First-principles data

| Formula | Symmetry | System | Functional | Remark | Surface energy [J/m2] |
|---|---|---|---|---|---|
| CaGeN2 | Pna21, orthorhombic | (110) surface plane | DFT (r2SCAN) | may be polar | 1.49 |